First-principles data

bare W(110) versus 4H-SiC(0001), with one OH on each top Si atom, initial uptake of tetrakis(dimethylamido)hafnium after the inhibitor (dimethylamino)trimethylsilane (100 Pa; a layer with a one-molecule gap in each cell wherever it stays), precursor pressure of 10 Pa by transition-state theory on rev-vdW-DF2//r²SCAN+rVV10 (no better than guessing on published processes) (remark: this method missed its lab check on sticking probabilities; first steps on ideal surfaces, not a film's selectivity; this approach missed its lab check on selectivity; uptake on W(110) may be too high; uptake on hydroxylated SiC may be too high) → log₁₀ of the uptake-rate ratio of W(110) to hydroxylated SiC at 150 °C 1.1, log₁₀ of the uptake-rate ratio of W(110) to hydroxylated SiC at 250 °C 3.1, log₁₀ of the uptake-rate ratio of W(110) to hydroxylated SiC at 350 °C 4.4